When B1 USb is calculated with TASK, the near-Fermi-level density of states (DOS, window half-width ≈ 0.2 eV) is 1.905 states/eV per atom, the average electron speed at the Fermi level is 1.096 10⁵ m/s, the spin polarisation near the Fermi level is 91.83 % and the largest atomic spin magnetic moment is 2.662 μ_B. Measurements on it find an ordered moment of 2.73 μB (for U).
When CsB3S5 (#1) (under uniaxial strain of +3% in the [100] direction) is calculated with r²SCAN, the calculated Eg is 2.79 eV.